Calculated properties

PBE predicts that trigonal HfW3Se6Te2 [P3m1, no. 156] has a N(E) within ~0.4 eV of EF of 0.140 states/eV per atom.